DFT results

Ta3MnFe8 in R3m was studied in r²SCAN, where its heat of formation equals -0.1 eV per atom.

Sc3SeS2 in P-3m1 (nonmagnetic calculation) was studied in r²SCAN, where its heat of formation equals -2.0 eV per atom.

Li4CoTeO6 in C2 was studied in r2SCAN+U, where its heat of formation equals -1.9 eV per atom.

Within r2SCAN+rVV10, ZnSiBi2 in P-4m2 is found to have a heat of formation of 0.3 eV per atom.

Within r²SCAN, CaFe6Ga6 in Immm is found to have a heat of formation of -0.2 eV per atom.

LaCu3Si2 in C2/m was studied in r²SCAN, where its heat of formation equals -0.5 eV per atom.

Within r2SCAN+rVV10, CaGe3Se4 in R3m is found to have a heat of formation of -0.7 eV per atom.

Fe4CoB2P in I4/mcm was studied in r²SCAN, where its heat of formation equals -0.3 eV per atom.

LaYO2(O2) in Cm was studied in r²SCAN, where its heat of formation equals -3.2 eV per atom.

CaLu2Te4 in P2/m was studied in r2SCAN+rVV10, where its heat of formation equals -1.6 eV per atom.

CaGdAlO4 in I4mm was studied in r²SCAN, where its heat of formation equals -3.5 eV per atom.

MnOsGe in C2/m was studied in r²SCAN, where its heat of formation equals 0.0 eV per atom.

Cd3MnTe4 in Pmm2 was studied in r²SCAN, where its heat of formation equals -0.6 eV per atom.

Mn3Co4Ga in P4/mmm was studied in r²SCAN, where its heat of formation equals -0.2 eV per atom.

Within r2SCAN+rVV10, Bi8Te3 in R-3m is found to have a heat of formation of -0.1 eV per atom.

S in P3_221 was studied in optB86b-vdW, where its heat of formation equals 0.0 eV per atom. In the lab, S (monoclinic, P21/c) shows a formation enthalpy of 0.297 kJ/mol (298 K, relative to rhombic sulfur).

LiCr2Mo3O12 in P-1 was studied in r2SCAN+U, where its heat of formation equals -2.1 eV per atom.

Within vdW-DF3-opt2, Pt5Ag7 in Pm is found to have a heat of formation of 0.0 eV per atom.

SrPrCo4P4 in P4/mmm was studied in r²SCAN, where its heat of formation equals -0.9 eV per atom.

Y6IrO12 in R-3 was studied in r²SCAN, where its heat of formation equals -3.3 eV per atom.

CaCoRhSi2 in I-4m2 was studied in r²SCAN, where its heat of formation equals -0.8 eV per atom.

Bi24O33(AsO4)2 in P222 was studied in r²SCAN, where its heat of formation equals -1.3 eV per atom.

Within r²SCAN, ScIr3B2 in P6/mmm is found to have a heat of formation of -0.7 eV per atom.

Within r²SCAN, TiWB3 in Cmcm is found to have a heat of formation of -0.8 eV per atom.